Simulation summary

FeCu2Ga4 [I4/mmm], on the lattice of FeCu2Al4 by r²SCAN+rVV10 => spin polarization P close to the Fermi level -27.15 %, largest on-site spin moment 1.770 μ_B
CdGaBiTe [R3m] by DFT (PBEsol) => ΔH_f -0.14 eV/atom